Crystal	Symmetry	Theory	Volume per atom [A^3/atom]
BaGa2Ge2	I4/mmm	LDA	22.0